1. InGaZnO4 (amorphous, quench rate = 270 K/ps), O atom (bonded to 2 In and 1 Ga; to 3 In and 1 Ga without the defect; 3.84 Å from the defect) at an O vacancy (charge +2; the missing O was bonded to 1 In and 3 Zn; nearest metals Zn at 1.9 Å, Zn at 2.1 Å, In at 2.6 Å, Zn at 2.9 Å and Ga at 3.3 Å): DFT (r2SCAN) (remark: such values missed their lab check; a learned potential made the glass; includes a lasting rearrangement of the glass) NQCC C_Q for ¹⁷O 5.14 MHz, electric-field-gradient (EFG) asymmetry η 0.32